DFT results

## amorphous SiO2 surface with an OH density of 4.1 nm⁻², reaction O-H* + HfCl4 → O-HfCl3* + HCl at a full inhibitor layer of bis(dimethylamino)dimethylsilane (bound by SiMe2(NMe2)2 + H* → SiC4H12N* + C2H7N; 2.1 per nm²), less one molecule per cell,, 1.45 nm² cell
r2SCAN+rVV10 results
remark: an unconfirmed saddle; one patch of a glass that a learned potential made; the reference layer relaxed to a lower form; the slab has a lower form
Bader charge of the reacting Hf atom at the transition state: 2.54 e
Bader charge of the reacting Cl atom at the transition state: -0.39 e

## F-doped amorphous In-Zn-O (one F_O, In:Zn = 2:1), at an O site originally bonded to Zn at 2.07 Å, Zn at 2.10 Å, In at 2.17 Å, In at 2.32 Å, Fermi level at the conduction band minimum, against ½F2 and ½O2
DFT-HSE06 results
remark: a learned potential made the glass; not checked against measurements; one site in one model
formation energy (charge +1): -1.81 eV

## a free-standing (001) film of 6 cation layers cut from monoclinic (P21/c) Hf0.5Zr0.5O2, Hf and Zr in alternate planes, with 1 × (O added as a peroxide) on each face per 27 Å² cell
r2SCAN+rVV10 results
remark: not checked against measurements
mean bond length of O bound to 2 cations (at the face with the lower vacuum level): 2.03 Å
mean Bader charge of O bound to 2 cations (at the face with the lower vacuum level): -1.25 e
mean bond length of O bound to 3 cations (at the face with the lower vacuum level): 2.05 Å
mean Bader charge of O bound to 3 cations (at the face with the lower vacuum level): -1.27 e
mean bond length of O bound to 4 cations (at the face with the lower vacuum level): 2.24 Å
mean Bader charge of O bound to 4 cations (at the face with the lower vacuum level): -1.36 e

## N occupying the oxygen site in underdense a-InGaZnO4 (ρ = 4.75 g cm⁻³), at an O site originally bonded to Ga at 1.84 Å, Ga at 2.02 Å, In at 2.25 Å, Zn at 2.35 Å, Fermi level at the conduction band minimum, against ½N2 and ½O2
DFT-HSE06 results
remark: a learned potential made the glass; not checked against measurements, and a related check on crystals missed; one site in one model
formation energy (charge +1): 5.56 eV
formation energy (charge -1): 3.72 eV

## Ru(tmm)(CO)3 adsorbed on Ru(10-15), tmm: trimethylenemethane
detailed balance with unit sticking on rev-vdW-DF2 results
remark: this method missed its lab check on binding energies
log10 of the desorption rate constant in s⁻¹ (200 °C): -32.4
log10 of the desorption rate constant in s⁻¹ (300 °C): -23.5
log10 of the desorption rate constant in s⁻¹ (400 °C): -17.3

## initially clean α-Al2O3(0001) surface with 5.1 O atoms per nm² each replaced by 2 Cl, 1.37 nm² cell
r2SCAN+rVV10 results
remark: a rebuilt layer, which a real surface needn't reach; from a provisional projection
mean Cl-Al ICOHP (added Cl bonded to 1 Al): -7.45 eV
mean Cl-Al bond order ICOBI (added Cl bonded to 1 Al): 0.91

## adsorbate-free Cu (111) facet, N atom (bonded to 2 N, and to Cu of the surface) of intact adsorbed benzotriazole, coverage 1.14 per nm²
RPBE ΔSCF on r2SCAN+rVV10 geometries results
remark: its lab check passed, but had no case like this
core-level N 1s binding energy (from the Fermi level, calibrated to one measured line): 399.97 eV

## gas-phase oxidative addition RhCp(CO) + CH3OH → RhH(CH3O)Cp(CO)
ωB97X-D3(BJ) results
activation entropy at 298 K and 1 bar (from separated reactants, singlet path): -175.9 J/(mol K)
zero-point contribution to the activation enthalpy (from separated reactants, singlet path): -2.8 kJ/mol

## diamond (C), nitrogen substitutional (N_C), charge +1
DFT-r2SCAN results
remark: such values missed their lab check
initial-state C 1s binding-energy shift from the perfect crystal (mean over 4 atoms 1.6 Å from the defect's centre): 2.23 eV
initial-state C 1s binding-energy shift from the perfect crystal (mean over 12 atoms 2.5 Å from the defect's centre): 0.97 eV

## adsorbate-free β-Si3N4(0001), B atom (in BCl2; bonded to 2 Cl, and to N of the surface) of reacted BCl3 (split into BCl2 (on N and Si) and Cl (on Si)), coverage 0.67 per nm²
r2SCAN+rVV10 results
remark: the surface is metastable, as it has a lower form; other products may be lower
shortest bond length B-Cl: 1.74 Å
longest bond length B-Cl: 1.85 Å
bond length B-N (to the surface): 1.39 Å
height above the adsorbate-free surface's top heavy atom: 1.0 Å

## Mg-doped rocksalt Al0.67Sc0.33N with 6.25% cation substitution and charge-compensating vacancies on 2.08% of the nitrogen sites, stress-free, one quasi-random Al29Sc16Mg3N47 cell
HSE06 on r2SCAN+rVV10 geometries results
remark: this method missed its lab check
calculated band gap (counting any defect levels): 1.76 eV

## zb-AlN:Mg,Ti with Mg on 16.7% and Ti on 16.7% of cation sites, stress-free, one quasi-random Al32Mg8Ti8N48 cell
HSE06 on r2SCAN+rVV10 geometries results
remark: not checked against measurements
highest filled level relative to the wurtzite phase's (aligned at the anions): -0.33 eV
lowest empty level relative to the wurtzite phase's (aligned at the anions): -0.12 eV

## bulk Si (Fd-3m) containing B_Si defects at a site fraction of 1.56% (7.7×10²⁰ cm⁻³), periodic array of neutral dopants, at the undoped r2SCAN lattice
DFT-r2SCAN results
remark: the same calculation in HSE06 missed its lab check
change from spin-orbit coupling in the optical effective mass (undoped host with as many holes in rigid bands): 2 %

## Al2O3 on InGaZnO4 (both amorphous), O atom (bonded to 2 Al at 1.70 to 1.77 Å with an angle of 133°; 2.2 Å from the defect's centre; 2.2 Å into the amorphous Al2O3 from the interface) at an O vacancy (charge 0; 0.4 Å into the amorphous Al2O3 from the interface) in a stack
DFT-HSE06 results
remark: one small model of the interface; includes a wider rearrangement of the stack
intrinsic-atomic-orbital (IAO) charge of O (ground state): -0.92 e

## one Ca atom on free-standing nanoporous graphene with a H-terminated one-ring pore (6 C atoms removed, 6 rim atoms each bonded to one H)
r2SCAN+rVV10 results
remark: this method missed its lab check
binding energy (at its deepest site, against the free atom, positive if bound): 1.23 eV
energy relative to the free atom (at the transition state for passing through): 0.20 eV
energy relative to bulk Ca (at its deepest site): 1.00 eV
energy relative to bulk Ca (at the transition state for passing through): 2.44 eV
energy relative to an adatom on the pristine sheet (at its deepest site): -0.04 eV
energy relative to an adatom on the pristine sheet (at the transition state for passing through): 1.39 eV

## hydroxylated m-ZrO2(-111) with 4.5 × 10¹⁴ bridging OH/cm², reaction OH* + BuPO3H2 → O2P(OH)Bu* + H2O (BuPO3H2 = butylphosphonic acid), 1.33 nm² cell, gas at 10 Pa
transition-state theory on optB88-vdW//r2SCAN+rVV10 results
remark: not checked against measurements; an upper limit; with estimated vibrations
Arrhenius activation energy of desorption of the gaseous product (250 °C): 1.26 eV
log10 of the rate constant of desorption of the gaseous product in s⁻¹ (250 °C): 4.3